W_2 cluster on low-cristobalite SiO₂(101) with 4.9 single silanol groups per square nanometre by r²SCAN+rVV10 (remark: this method missed its lab check; reactions weren't searched for, so a lower one may exist) → energy of the surface-bond-breaking configuration relative to the lowest-energy intact configuration -2.14 eV
a 4-atom Cu cluster on Si(100)-(2×1), with one Cl on each dimer atom by r²SCAN+rVV10 (remark: this method missed its lab check; reactions weren't searched for, so a lower one may exist) → energy of the surface-bond-breaking configuration relative to the lowest-energy intact configuration -2.30 eV
5-atom Ir cluster on TiN(111), with a full layer of O in the places of the next N, and H on one O in three by r²SCAN+rVV10 (remark: an idealized termination; this method missed its lab check; reactions weren't searched for, so a lower one may exist) → energy of the surface-bond-breaking configuration relative to the lowest-energy intact configuration -2.33 eV
a 4-atom Au cluster on bare monoclinic HfO2(-111) by r²SCAN+rVV10 (remark: this method missed its lab check; reactions weren't searched for, so a lower one may exist) → energy of the surface-bond-breaking configuration relative to the lowest-energy intact configuration 0.02 eV
a 2-atom Ni cluster on Ru(0001), with a quarter layer of O in hcp hollows (2×2) by r²SCAN+rVV10 (remark: the slab's magnetism may be an artefact; this method missed its lab check; reactions weren't searched for, so a lower one may exist) → energy of the surface-bond-breaking configuration relative to the lowest-energy intact configuration 0.08 eV